Computed values

cubic Sc2MgGa (space group Fm-3m, No. 225) by r2SCAN (remark: metallic, and in good metals electrons carry most of the heat) => electron thermal conductivity ke at 300 K (WF law) 27 W/(m·K), ratio of bulk modulus to shear modulus 1.65, vl 5.73 km s⁻¹, shear wave velocity 3.32 km s⁻¹, mean sound velocity vm 3.68 km s⁻¹, Debye temperature 402 K, amorphous limit of the lattice thermal conductivity 0.93 W/(m·K)
monoclinic Na2TlFeO4 (space group P2/m, No. 10) by r2SCAN+U => E(VB) − E(VB−1) in the spin channel of the valence-band maximum 0.02 eV
orthorhombic Y2IrSb (space group Amm2, No. 38) by r2SCAN => ρλ product along the least favorable axis 209 ×10⁻¹⁶ Ω m²
tetragonal Rb2TlMn2F7 (space group I4/mmm, No. 139) by r2SCAN+U => average electron effective mass 0.75 mₑ
orthorhombic Na3BaSr2Bi3 (space group Amm2, No. 38) by r2SCAN+rVV10 => effective mass of electrons along the crystallographic a axis 0.10 mₑ, electron effective mass along [010] 0.11 mₑ, electron effective mass along the c axis 0.11 mₑ
hexagonal Th2Mn12P7 (space group P-6, No. 174) by r2SCAN => nearest-neighbour bond length d(Mn–P) 2.32 Å, nearest-neighbour bond length d(Th–P) 2.96 Å
delta-molybdenum mononitride (space group P6_3mc, No. 186) by r2SCAN => DOS at EF 0.34 per eV per atom
monoclinic Ir2Al9 (space group P2_1/c, No. 14) by r2SCAN => real part of the dielectric constant at a wavelength of 633 nm 5.3, Im(ε) at 633 nm 26
Cd2PCl (space group I-42d) by r2SCAN => r2SCAN Eg w/o SOC 1.48 eV
antiperovskite Sc3InN (space group Pm-3m) by r2SCAN => free-carrier plasma energy without interband screening 2.97 eV, lowest-energy plasmon 0.66 eV, onset of interband transitions 1.05 eV, photon-energy span of the clear window above the plasmon 0.39 eV, solar absorptance at zero transmittance 53 %, visible transmittance T_vis at a film thickness of 10 nm 26 %
trigonal Rb3Ag2PbCl9 (space group P-3m1, No. 164) by r2SCAN+rVV10 => Ag-4d N(EF) per eV per Ag atom 0.87, Pb-6s N(EF) per eV per Pb atom 0.20, Pb-6p N(EF) per eV per Pb atom 0.079, Cl-3p N(EF) per eV per Cl atom 0.33
rhombohedral Sn7TeBr12 (space group R-3, No. 148) by r2SCAN+rVV10 => principal component of the electric field gradient at the tellurium site 2.91 ×10²¹ V/m², electric field gradient asymmetry η at the tellurium nucleus 0.00
trigonal Eu5Nb4O15 (space group P-3m1, No. 164) by r2SCAN => intraband plasma frequency 0.60 eV, Fermi velocity vF (rms) 0.80 ×10⁵ m/s, product of resistivity and mean free path 181 ×10⁻¹⁶ Ω m², smallest intraband plasma frequency 0.28 eV, highest plasma frequency ωp in any direction 0.71 eV, product of bulk resistivity and mean free path (ρ0λ) along the optimal axis 132 ×10⁻¹⁶ Ω m²
orthorhombic gallium molybdate (space group Pbcn, No. 60) by r2SCAN => calculated minimum direct band gap 4.28 eV
trigonal NaLiPbF6 (space group P-31c, No. 163) by HSE06 => calculated minimum direct band gap 5.63 eV, calculated fundamental gap including spin–orbit effects 5.60 eV, calculated direct band gap with SOC 5.63 eV
orthorhombic Sr2Sn3 (space group Immm, No. 71) by r2SCAN => imaginary part of the dielectric constant due to interband transitions at 0.5 eV 26, imaginary part of the dielectric constant due to interband transitions at 0.75 eV 26, imaginary part of the dielectric constant due to interband transitions at 1 eV 19, imaginary part of the dielectric constant due to interband transitions at 1.25 eV 11, imaginary part of the dielectric constant due to interband transitions at 1.5 eV 9.2, imaginary part of the dielectric constant due to interband transitions at 2 eV 8.2
triclinic BaSr3Co4O12 (space group P1, No. 1) by r2SCAN+U => ratio of bulk modulus to shear modulus 2.05, vl 5.14 km s⁻¹, shear wave velocity 2.79 km s⁻¹, mean sound velocity vm 3.12 km s⁻¹, Debye temperature 399 K, amorphous limit of the lattice thermal conductivity 1.1 W/(m·K)
Y3RuGa (space group Fmmm) by r2SCAN => imaginary part of the dielectric constant due to interband transitions at 0.5 eV 59, imaginary part of the dielectric constant due to interband transitions at 0.75 eV 46, imaginary part of the dielectric constant due to interband transitions at 1 eV 36, imaginary part of the dielectric constant due to interband transitions at 1.25 eV 29, imaginary part of the dielectric constant due to interband transitions at 1.5 eV 22, imaginary part of the dielectric constant due to interband transitions at 2 eV 19
hexagonal Pd6Ge2Si (space group P-62m, No. 189) by r2SCAN => principal component of the electric field gradient at the germanium site 7.25 ×10²¹ V/m², electric field gradient asymmetry η at the germanium nucleus 0.00, abs(CQ) for Ge 34.4 MHz, highest NQR transition frequency for Ge 5.73 MHz, principal component of the electric field gradient at the silicon site -0.51 ×10²¹ V/m², electric field gradient asymmetry η at the silicon nucleus 0.00
orthorhombic cesium peroxide (space group Immm, No. 71) by r2SCAN + SOC => Eg (r2SCAN+SOC) 2.21 eV
Hf3Sb (space group I-4) by r2SCAN => compression modulus 122 GPa
TiMnIrAl (space group I-4m2) by r2SCAN => magnetic moment 0.00 μB/atom
rhombohedral Mg3Pd2In2 (space group R-3m, No. 166) by r2SCAN => imaginary part of the dielectric constant due to interband transitions at 3 eV 12, imaginary part of the dielectric constant due to interband transitions at 5 eV 3.5
ZrGa3 (space group I4/mmm) by r2SCAN => free-carrier plasma energy without interband screening 5.25 eV, minimum unscreened plasma energy over polarizations 4.93 eV, lowest-energy plasmon 15.29 eV, solar absorptance at zero transmittance 44 %, visible transmittance T_vis at a film thickness of 10 nm 14 %, width of the photon-energy range with hyperbolic dispersion 0.00 eV
trigonal thallium nitrite (space group P3_121, No. 152) by r2SCAN => splitting of the top two valence bands 0.04 eV
hexagonal Cs6YTe4 (space group P6_3mc, No. 186) by r2SCAN+rVV10 => electron population outside the atomic regions per formula unit 0.28
hexagonal TmPt2B (space group P6_222, No. 180) by r2SCAN => ρλ product along the least favorable axis 71.9 ×10⁻¹⁶ Ω m²
orthorhombic Sc2InAl5 (space group Amm2, No. 38) by r2SCAN => λ_dip (reflectance) 520 nm, reflectance at the dip 58 %
monoclinic Ba3F8 (space group Cm, No. 8) by r2SCAN => energy above hull (E_hull) 74 meV per atom, cohesive energy per atom 4.55 eV/atom, density 4.83 g/cm^3
tetragonal Sc2Al2Ge2C (space group I4/mmm, No. 139) by r2SCAN => mean atomic volume 16.1 A^3/atom
trigonal Cs4Cu6S5 (space group P31m, No. 157) by r2SCAN+rVV10 => nearest-neighbour bond length d(Cu–S) 2.14 Å, nearest-neighbour bond length d(Cs–S) 3.42 Å
BaPd5In2 (space group Immm) by r2SCAN => volume-normalized absorption cross section of a small nanosphere in water (400–700 nm) 18 μm²/μm³, volume-normalized absorption cross section of a small nanosphere in water (700–1350 nm) 5.7 μm²/μm³